| Compound | System | Theory | Remark | Result |
|---|---|---|---|---|
| Si₃N₄(0001) (β phase, NH₂: 6.0 nm⁻², NH: 6.0 nm⁻²) | surface N atom (bonded to 2 H and 2 Si; donating 2 H bonds to N; 1.4 Å below the adsorbate-free surface's top heavy atom) beside the adsorbed product of the step N-H* + WF6 → N-WF5* + HF, surface coverage 0.67 nm⁻² | r²SCAN on r²SCAN+rVV10 geometries | the product may have lower forms | net Bader charge of the nitrogen atom in the ground state -1.83 e; final-state partial charge on N from Bader analysis, including the charge of the core hole -1.54 e |
| Si(100)-2×1 surface saturated with H–Si–Si–OH dimers, all oriented the same way within a row | N atom (in C9H24HfN3; bonded to 2 C and Hf; one of 3 alike) of the adsorbed product of the step O-H* + Hf(NEtMe)4 → O-Hf(NEtMe)3* + HNEtMe, surface coverage 0.85 nm⁻² | r²SCAN on r²SCAN+rVV10 geometries | the product may have lower forms | net Bader charge of the nitrogen atom in the ground state -1.32 e; final-state partial charge on N from Bader analysis, including the charge of the core hole -1.21 e; number of electrons gained by the adsorbate on core-hole formation from Bader analysis, which overestimates the charge transfer 0.13; range (max − min) of N 1s shifts over like atoms in the initial-state approximation 0.22 eV |
| wurtzite gallium nitride | B_Ga-Gaᵢ associate, charge +1, atom: N with 1 B at 1.27 Å and 3 Ga at 2.05 to 2.08 Å, 1.3 Å from the defect | r2SCAN | - | net Bader charge on N in the ground state -2.00 e; defect-induced change in the Bader charge on nitrogen -0.39 e |
| bare Ru(0001) | N atom (in H3N2; bonded to H and N, and to 2 Ru of the surface) of the adsorbed product of the step N2H4 → NHNH2* + H* (N2H4 dissociates at a bond to H), coverage 0.99 per nm² | r²SCAN on r²SCAN+rVV10 geometries | the product may have lower forms | net Bader charge of the nitrogen atom in the ground state -0.76 e; final-state partial charge on N from Bader analysis, including the charge of the core hole -0.84 e; number of electrons gained by the adsorbate on core-hole formation from Bader analysis, which overestimates the charge transfer 0.67 |
| amorphous HfO2 between TaN(001) electrodes | N atom (bonded to 5 Ta at 2.20 to 2.24 Å; in the electrode's outer plane) in a stack | r2SCAN | one small model of the interface | ground-state net Bader charge on the nitrogen atom -1.73 e |
| amorphous SiO2 with 4.1 OH per nm² | N atom (in C8H25N4Sn; bonded to 2 C and Sn; one of 2 alike) of reacted Sn(NMe2)4 (turned into C8H25N4Sn (with H from the slab, on O)), coverage 0.69 per nm² | r²SCAN on r²SCAN+rVV10 geometries | one small patch, and a learned potential made the glass; the surface is metastable, as it has a lower form; other products may be lower | net Bader charge of the nitrogen atom in the ground state -1.26 e; final-state partial charge on N from Bader analysis, including the charge of the core hole -1.18 e; number of electrons gained by the adsorbate on core-hole formation from Bader analysis, which overestimates the charge transfer 0.11; range (max − min) of N 1s shifts over like atoms in the initial-state approximation 0.28 eV |
| CoSi₂(111) (bare, Si-Co-Si termination) | N atom (bonded to 2 C and Sn) of intact adsorbed Sn(NMe2)4, surface coverage 0.91 nm⁻² | r²SCAN on r²SCAN+rVV10 geometries | partly dissociated, with a bond stretched by over 18%; at best metastable, as a reacted form is lower | net Bader charge of the nitrogen atom in the ground state -1.27 e |
| gaseous ethylamine (EtNH2) | N atom (bonded to 2 H and C), free gas-phase molecule | r²SCAN on r²SCAN+rVV10 geometries | - | net Bader charge of the nitrogen atom in the ground state -1.17 e; final-state partial charge on N from Bader analysis, including the charge of the core hole -1.15 e |
| wurtzite zinc oxide | N_O-Znᵢ associate, charge +1, atom: N with 5 Zn at 1.94 to 2.03 Å, part of the defect | r2SCAN | - | net Bader charge on N in the ground state -1.50 e |
| bare (10-10) face of AlN | N atom (in C6H18HfN3; bonded to 2 C and Hf) of the adsorbed product of the step Hf(NMe2)4 → Hf(NMe2)3* + NMe2*, surface coverage 1.08 nm⁻² | r²SCAN on r²SCAN+rVV10 geometries | the product may have lower forms | net Bader charge of the nitrogen atom in the ground state -1.28 e; final-state partial charge on N from Bader analysis, including the charge of the core hole -1.20 e; number of electrons gained by the adsorbate on core-hole formation from Bader analysis, which overestimates the charge transfer 0.27 |
| adsorbate-free cubic-phase TaN(100) with structural distortion | N atom (in H4NSi2; bonded to 2 Si, and to Ta of the surface) of reacted trisilylamine (split into SiH2 (on N and Ta), 3 × H (on Ta) and H4NSi2 (on N and Ta)), surface coverage 0.65 nm⁻² | r²SCAN on r²SCAN+rVV10 geometries | the thin slab distorts; the surface is metastable, as it has a lower form; other products may be lower | net Bader charge of the nitrogen atom in the ground state -2.13 e; final-state partial charge on N from Bader analysis, including the charge of the core hole -1.65 e; number of electrons gained by the adsorbate on core-hole formation from Bader analysis, which overestimates the charge transfer 0.54 |
| amorphous Si2N2O with 1.7 NH2, 3.4 OH and 3.4 NH per nm² | surface N atom (bonded to H and 2 Si; 1.9 Å below the surface's top heavy atom; one of 3 alike) | r²SCAN on r²SCAN+rVV10 geometries | one small patch, and a learned potential made the glass; the surface is metastable, as it has a lower form | net Bader charge of the nitrogen atom in the ground state -2.01 e; final-state partial charge on N from Bader analysis, including the charge of the core hole -1.59 e; range (max − min) of N 1s shifts over like atoms in the initial-state approximation 0.46 eV |
| hydroxylated (010) face of beta-Ga₂O₃ bearing 5.8 terminal and 5.8 bridging OH groups per square nanometer | N atom (in C6H18HfN3; bonded to 2 C and Hf, and to Ga of the surface) of the adsorbed product of the step O-H* + Hf(NMe2)4 → O-Hf(NMe2)3* + HNMe2, surface coverage 0.73 nm⁻² | r²SCAN on r²SCAN+rVV10 geometries | the product may have lower forms | net Bader charge of the nitrogen atom in the ground state -1.27 e; final-state partial charge on N from Bader analysis, including the charge of the core hole -1.21 e; number of electrons gained by the adsorbate on core-hole formation from Bader analysis, which overestimates the charge transfer 0.27 |
| hydroxylated monoclinic HfO2(-111), with 2.3 terminal OH and 2.3 bridging OH per nm² | N atom (in C4H13HfN2; bonded to 2 C and Hf) of the adsorbed product of the step O-Hf(NMe2)3* → O-HfH(NMe2)2* + MeN=CH2 (earlier: Hf(NMe2)4 binds at O-H and loses NMe2 as HNMe2), coverage 0.76 per nm² | r²SCAN on r²SCAN+rVV10 geometries | the product may have lower forms | net Bader charge of the nitrogen atom in the ground state -1.32 e; final-state partial charge on N from Bader analysis, including the charge of the core hole -1.21 e; number of electrons gained by the adsorbate on core-hole formation from Bader analysis, which overestimates the charge transfer 0.22 |
| bare TiN(100) | surface N atom (bonded to 5 Ti, and to Al of the adsorbate; 0.2 Å above the adsorbate-free surface's top heavy atom) beside intact adsorbed AlCl3, coverage 0.86 per nm² | r²SCAN on r²SCAN+rVV10 geometries | - | net Bader charge of the nitrogen atom in the ground state -2.05 e; final-state partial charge on N from Bader analysis, including the charge of the core hole -1.65 e |
| (110) surface of molybdenum with a 2×1 superstructure of oxygen in threefold hollows at half-monolayer coverage | N atom (in C3H3N2; bonded to H and 2 C) of reacted imidazole (split into C3H3N2 (on Mo) and H (on Mo)), surface coverage 0.89 nm⁻² | r²SCAN on r²SCAN+rVV10 geometries | other products may be lower | net Bader charge of the nitrogen atom in the ground state -1.36 e; final-state partial charge on N from Bader analysis, including the charge of the core hole -1.28 e; number of electrons gained by the adsorbate on core-hole formation from Bader analysis, which overestimates the charge transfer 0.64 |